An In atom (with a share of the trapped electrons; neighbours O at 2.09, 2.16, 2.29 and 2.58 Å; nearest metal In at 2.76 Å; 2.74 Å from the defect) at an O vacancy holding one H (charge -1; as H on metal; the missing O was bonded to 1 In and 2 Zn; nearest metals Zn at 1.9 Å, Zn at 2.2 Å, In at 2.4 Å, In at 2.8 Å and Zn at 3.1 Å) in amorphous phase of In-Ga-Zn-O with 2:1:3 cation stoichiometry was studied in r2SCAN (remark: not checked against measurements; a learned potential made the glass; it may ionize in a larger cell; metals trap two of the electrons, and in HSE06 such forms are almost never as stable as charge +1; without the cell's charged background, about 0.2 eV higher per unit of positive charge; with the core hole its sign may differ), where its ΔE$_{B}$(In 1s, initial state) with respect to the pristine-film In average equals 0.25 eV and its initial-state In 1s core-level binding energy shift relative to the same atom in the defect-free structure equals 0.16 eV.

Within r²SCAN with spin–orbit coupling + Boltzmann transport with a constant mean free path, cubic ZrAs (space group Fm$\bar{3}$m) (r2SCAN-optimized geometry) (remark: the same calculation in r2SCAN missed its lab check; the lattice has imaginary phonons at 295 K in one or more functionals) is found to have a single-band carrier concentration at 295 K from the absolute value of the mean R$_{H}$ of 3.19 ×10²² cm⁻³ and a Hall mobility per nm of mean free path at 295 K of 1.90 cm²/Vs.

Within RPBE, a single Ru adatom on W(110) with Sb in a quarter of its top layer (remark: the same calculation in r2SCAN+rVV10 missed its lab check on metal adatoms; the adatom is metastable, as it's lower once it enters or rearranges the surface; the adatom is partly embedded, or the surface buckles under it; the added element's arrangement is assumed) is found to have an adsorption energy referenced to the isolated gas-phase atom (negative if bound) of -5.344 eV.

Within CCSD(T)//ωB97X-D3(BJ), the gas-phase dissociative ionization e⁻ + WF(OH) → W(OH)⁺ + F + 2 e⁻ (remark: not checked against measurements; a ground state's spin is unsure) is found to have a reaction threshold energy from thermochemistry at 0 K of 13.71 eV.

Within HSE06 on r²SCAN+rVV10 geometries, the 180° domain wall on (010) in polar orthorhombic (Pca21) HfO$_{2}$ (same tetragonal pattern in both domains, half-unit-cell polar-layer offset, +3% strain along a and 0% along b, both perpendicular to the polarization) (remark: not checked against measurements) is found to have a computed bandgap (of a single domain, on the supercell's k-mesh) of 6.1 eV, a computed bandgap (with the walls, on the supercell's k-mesh) of 6.0 eV, a valence band maximum referenced to the monodomain VBM of 0.10 eV and a ΔE$_{CBM}$ (vs. single domain) of 0.02 eV.

Al on Si's site next to interstitial Cr in diamond cubic Si (space group Fd-3m) (charge +1, spin 2, about Cs symmetry, nucleus: Cr with 1 Al at 2.48 Å and 9 Si at 2.53 to 2.83 Å, part of the defect and with the most spin) was studied in HSE06, where its N↑ − N↓ in the atom's Voronoi cell equals 3.697 electrons, its site-projected net spin of s character (PAW sphere) equals 0.037 electrons, its N$_{p}$↑ − N$_{p}$↓ in the atom's PAW sphere equals 0.038 electrons and its d-projected spin magnetization within the atom's PAW sphere equals 3.460 electrons.

A C atom (bonded to 1 O at 1.42 Å and 3 C at 1.54 to 1.55 Å; 0.7 Å into the diamond from the interface) in a stack of SiO2 on diamond(111) was studied in HSE06 (remark: one small model of the interface), where its ground-state intrinsic atomic orbital charge q$_{IAO}$ of C equals 0.21 e.

Within DD-RSH-CAM, Ir on Ta's site in B-Ta2O5 (space group C2/c) is found to have a ZPL (e⁻ capture at q = 0) of 2.84 eV, a reorganization energy for electron capture by the q = 0 defect of 1.09 eV, an average phonon energy ⟨ħω⟩ for electron trapping at a defect of charge 0 of 83 meV, a HR factor S, lower limit (e⁻ capture, charge state 0) of 13.2, a classical electron capture barrier ΔE$_{b}$ (initial charge 0) of 0.71 eV and a luminescence peak if a centre of charge 0 captures an electron radiatively of 1.76 eV.

Within r2SCAN, a Zn atom (bonded to 4 O; 3.41 Å from the defect) at an O vacancy holding two H (charge 0; as two H on metals; the missing O was bonded to 2 In, 1 Ga and 1 Zn; nearest metals Ga at 2.1 Å, In at 2.2 Å, Zn at 2.3 Å, In at 2.5 Å and Zn at 3.2 Å) in amorphous InGaZnO$_{4}$ (a-InGaZnO$_{4}$) (remark: not checked against measurements; a learned potential made the glass; with the core hole its sign may differ) is found to have a ΔE$_{B}$(Zn 1s, initial state) with respect to the pristine-film Zn average of -0.28 eV and an initial-state Zn 1s core-level binding energy shift relative to the same atom in the defect-free structure of 0.06 eV.

Within PBE0-D3(BJ), the gas-phase reaction [GaEt]2 → 2 GaEt is found to have a reaction enthalpy for dissociation at 298 K of 55.7 kJ/mol and a ΔS$_{rxn}$ at 298 K and 1 bar of 156 J/(mol K).

An O atom (bonded to 3 In and 1 Zn; 3.87 Å from the defect) at an O vacancy holding two H (charge +2; as one H on metal and a hydroxyl; the missing O was bonded to 1 In, 1 Ga and 2 Zn; nearest metals In at 1.8 Å, Zn at 2.0 Å, Zn at 2.2 Å, Ga at 2.4 Å and Zn at 3.6 Å) in amorphous phase of In-Ga-Zn-O with 2:1:1 cation stoichiometry was studied in LAK on r²SCAN geometries (remark: such values missed their lab check; a learned potential made the glass), where its ¹⁷O quadrupolar coupling constant C_Q equals -3.23 MHz.

Within r2SCAN, oxygen-vacancy–hydrogen complex near the interface of an amorphous HfO$_{2}$ film on amorphous In$_{3}$GaZn$_{2}$O$_{8}$ (2.0 Å deep in a-HfO$_{2}$, measured from interface 1) (remark: one site in one model; a lower structure may be missing; the passivant doesn't stay bonded at the defect; its depth differs with its charge; not checked against measurements) is found to have a passivation reaction energy referenced to H$_{2}$ molecules, with the Fermi level at mid-gap of amorphous In$_{3}$GaZn$_{2}$O$_{8}$ (negative = exothermic) of -1.04 eV.

Within ωB97M-V//ωB97X-D3(BJ), removal of one neutral oxygen atom from IrOI2⁺ in vacuum to leave IrI2⁺ (remark: not checked against measurements; unsure, as CCSD(T) disagrees; a ground state's spin is unsure) is found to have a dissociation energy D_0 of 4.20 eV.

the gas-phase dissociative ionization e⁻ + InCl2(OPh) → InCl2⁺ + OPh + 2 e⁻ was studied in PBE0-D3(BJ)//ωB97X-D3(BJ) (remark: not checked against measurements), where its reaction threshold energy from thermochemistry at 0 K equals 10.20 eV.

interstitial O in amorphous Ga-Zn oxide (Ga:Zn = 2:1) (at a site where it rests at charge 0 as a peroxide ion, with O bonded to Ga at 1.89 Å, Zn at 2.22 Å, and O bonded to Ga at 1.86 Å, Zn at 2.05 Å, Fermi level at the conduction band minimum, against ½O2) was studied in HSE06 (remark: a learned potential made the glass; not checked against measurements, and a related check on crystals missed; one site in one model), where its defect formation energy E^f[X^q] for q = 0 equals 1.09 eV and its defect formation energy E^f[X^q] for q = -2 equals -2.24 eV.

A surface O atom (bonded to Si, and to Si of the adsorbate; 0.3 Å below the adsorbate-free surface's top heavy atom) beside the adsorbed product of the step O-SiMe3* + O3 → O-SiMe2(CH2-OOOH)* (earlier: SiMe3(NMe2) binds at O-H and loses NMe2 as HNMe2) on SiO$_{2}$(101) (α-cristobalite, single SiOH: 4.9 nm⁻²) (surface concentration Γ = 0.61 nm⁻²) was studied in r²SCAN on r²SCAN+rVV10 geometries (remark: the product may have lower forms), where its initial-state Bader charge of O (no core hole) equals -1.64 e and its final-state Bader charge of O, including the core-hole charge equals -0.92 e.

the gas-phase ion-pair formation e⁻ + SiH3(NEt2) → SiH3⁻ + NEt2⁺ (rearranged) + e⁻ was studied in ωB97M-V//ωB97X-D3(BJ) (remark: not checked against measurements), where its reaction threshold energy from thermochemistry at 0 K equals 7.43 eV.

Within B2GP-PLYP-D3(BJ)//ωB97X-D3(BJ), the gas-phase dissociative ionization e⁻ + ZrO(OH)2 → Zr(OH)2 + O⁺ + 2 e⁻ (remark: not checked against measurements; a ground state's spin is unsure) is found to have a reaction threshold energy from thermochemistry at 0 K of 21.24 eV.

gaseous GeFBr3 (name: tribromofluorogermane) was studied in ωB97M-V//ωB97X-D3(BJ), where its proportion of Br 4p character in the extra electron's orbital in the optimised anion structure equals 57 %, its proportion of Ge 4s character in the extra electron's orbital in the optimised anion structure equals 30 %, its proportion of Ge 4p character in the extra electron's orbital in the optimised anion structure equals 8 % and its root-mean-square orbital radius r$_{rms}$ of the excess electron (relaxed anion) equals 2.5 Å.

the Si-for-Zr substitution in a metal-insulator-metal structure (TiN(111) electrodes, orthorhombic Hf$_{0.5}$Zr$_{0.5}$O$_{2}$, 5.6 excess O per nm²) (interface 2, orthorhombic Hf$_{0.5}$Zr$_{0.5}$O$_{2}$ side, 3.2 Å from the electrode's outermost atomic plane, site with 6 bonds to O, sheet density 6.3×10¹³ cm⁻²) was studied in HSE06 (remark: one site in one model; run without spin; only its sign was checked against measurements), where its electron injection barrier shift (positive = EWF increase) equals -0.01 eV.

Within RPBE on rescaled r²SCAN geometries, a free-standing 1.1 nm thick (111) film of Rh (space group Fm-3m) (5 atomic layers) (remark: functionals differ widely on its moments) is found to have an electronic density of states at the Fermi energy, N(E$_{F}$) of 1.74 states/(eV atom).

Within harmonic transition-state theory on optB88-vdW//rev-vdW-DF2, the reaction Rh(acac)* + H* → Rh* + Hacac* on Si-terminated MnP-type RhSi(011) (axes b < a < c) (Hacac: acetylacetone (enol), acac: acetylacetonate) (remark: the same calculation in rev-vdW-DF2 missed its lab check on barriers; the saddle is only one stage's, and another may be higher; the barrier may be far too high, as the path may not begin at the reactant's lowest pose; DFT didn't follow the whole path) is found to have a log10 of the forward rate constant in s⁻¹ at 200 °C, per site at unit coverages of -5.2, a log10 of the forward rate constant in s⁻¹ at 300 °C, per site at unit coverages of -1.7, a log10 of the forward rate constant in s⁻¹ at 400 °C, per site at unit coverages of 0.8 and a log10 of the reverse reaction rate per site in s⁻¹ at unit coverages and 300 °C of 10.2.

Within rev-vdW-DF2, adsorbed cyclo-CCHCH(O)CHCHCH on the (111) surface of iridium (remark: this method missed its lab check) is found to have an E$_{form}$ (ref. H$_{2}$O(g), CH$_{4}$(g), H$_{2}$(g)) of 6.07 eV.

Within PBEsol, W-substituted orthorhombic Pca2_1 Hf$_{0.5}$Zr$_{0.5}$O$_{2}$ (W on 12.5% of cation sites) compensated by vacancies on 6.25% of cation sites (no applied stress, Zr$_{14}$Hf$_{12}$W$_{4}$O$_{64}$ quasirandom supercell (one configuration), homogeneous reversal via polar-spacer layer interchange) (remark: the same calculation in r2SCAN+rVV10 missed its lab check; the polar phase is strongly distorted; real films switch at far lower fields) is found to have an intrinsic E$_{c}$ from the steepest slope of the path (forward) of 10.9 MV/cm and a homogeneous-switching coercive field from the path's steepest slope, backward of 4.2 MV/cm.

Within LC-ωPBE-D3(BJ)/SMD//B3LYP-D4, the aqueous reaction HCl + Si(OH)3(OGe(OH)3) → Si(OH)4 + GeCl(OH)3 (undissociated molecules at 1 mol/L in pure water, no explicit solvent) (remark: checked against only a few measurements) is found to have a G(products) − G(reactants) at 25 °C of -28.2 kJ/mol.

Within ωB97M-V//ωB97X-D3(BJ), the gas-phase ion-pair formation e⁻ + MoCp(NH2)2 → MoCp(NH2)⁺ + NH2⁻ + e⁻ (remark: not checked against measurements; a ground state's spin is unsure) is found to have a reaction threshold energy from thermochemistry at 0 K of 8.52 eV.

Within rev-vdW-DF2//r²SCAN+rVV10, the removal of one surface atom as AlI(g) on I adsorbed on clean Al(110), coverage 6.7 nm⁻² (surface area of 0.90 nm² per cell) (remark: not checked against measurements; an upper bound) is found to have an energy required for removal at the least strongly held site found, any ligands being taken from the surface of 2.03 eV.

a Si dangling bond (backed by three N) near the interface of Si3N4 on the polar faces of Al0.25Ga0.75N (5.1 Å into the amorphous Si3N4 from interface 2, the N face, (000-1), of Al0.25Ga0.75N against Si3N4, total charge 0, reaction: Si-H + HF → Si-F + H2) was studied in r²SCAN+rVV10 + transition-state theory with a kT/h prefactor (remark: one path at one site in one model; not checked against measurements), where its lg(k$_{f}$/s⁻¹), ZPE-corrected, at 125 °C equals -6.7, its lg(k$_{f}$/s⁻¹), ZPE-corrected, at 400 °C equals 1.5, its log10(k$_{reverse}$ [s⁻¹]) at 125 °C, incl. ZPE equals 5.4 and its log10(k$_{reverse}$ [s⁻¹]) at 400 °C, incl. ZPE equals 8.7.

cleavage of the Mo(C$_{4}$H$_{6}$)–CO bond in gas-phase Mo(C$_{4}$H$_{6}$)(CO) (ligand: butadiene) was studied in CCSD(T)//ωB97X-D3(BJ) (remark: not checked against measurements; some of this molecule's thresholds have a large triples correction; a ground state's spin is unsure), where its 0 K bond dissociation energy equals 2.18 eV.

CH$_{4}$/Cu(111) was studied in r²SCAN+rVV10//rev-vdW-DF2 (remark: the same calculation in rev-vdW-DF2 missed its lab check), where its energy of adsorption (negative = exothermic) equals -0.16 eV.

a pseudomorphic V overlayer on Ir(111) was studied in rev-vdW-DF2 (remark: the same calculation in r2SCAN+rVV10 missed its lab check on wetting; the program warned about an electronic state), where its binding energy per atom of the first monolayer relative to free atoms (positive = bound) equals 5.78 eV.

Within harmonic transition-state theory on RPBE//rev-vdW-DF2, the reaction TaH2* + H* → TaH* + H2* on Si-terminated TaSi2(10-12) (remark: the surface itself rearranges) is found to have a log10 of the forward rate constant in s⁻¹ at 200 °C, per site at unit coverages of 5.1, a log10 of the forward rate constant in s⁻¹ at 300 °C, per site at unit coverages of 6.7, a log10 of the forward rate constant in s⁻¹ at 400 °C, per site at unit coverages of 7.8 and a log10 of the reverse reaction rate per site in s⁻¹ at unit coverages and 300 °C of 8.5.